Simulation summary

DFT-r2SCAN predicts that lithium yttrium double tungstate (LiYW2O8) in P2/c, no. 13 has a ΔH_f of -2.75 eV atom⁻¹.

DFT-r2SCAN predicts that PuMnGe in P6_3/mmc, no. 194 has a ΔH_f of -0.55 eV atom⁻¹.

DFT-r2SCAN predicts that WRu2Zn in Fm-3m, no. 225 has a ΔH_f of -0.17 eV atom⁻¹.

r2SCAN+rVV10 gives palladium thiophosphate (Pd3P2S8) in P-3m1, no. 164 a ΔH_f of -0.38 eV atom⁻¹.

DFT-r2SCAN predicts that In2Ti5N3 in R-3m, no. 166 has a ΔH_f of -1.36 eV atom⁻¹.

HSE06+D3 gives Ba2SiTe4 in P21/m a ΔH_f of -1.27 eV atom⁻¹.

DFT-r2SCAN predicts that MnIr2 in Cmmm has a ΔH_f of -0.30 eV atom⁻¹.

r2SCANh predicts that LuY7Ta24N48 in Cm, no. 8 has a ΔH_f of -1.39 eV atom⁻¹.

DFT-r2SCAN predicts that Ge2Te3 in P1, no. 1 has a ΔH_f of -0.07 eV atom⁻¹.

DFT-r2SCAN predicts that Eu2OsH5 in I4mm, no. 107 has a ΔH_f of -0.57 eV atom⁻¹.

r2SCAN+rVV10 gives Cd11Zn4HfTe16 in I-42m, no. 121 a ΔH_f of -0.46 eV atom⁻¹.

DFT-r2SCAN predicts that CsCl-type osmium monosilicide has a ΔH_f of -0.34 eV atom⁻¹. As measured, OsSi (P213) has a formation enthalpy of -65.2 kJ/mol (298 K).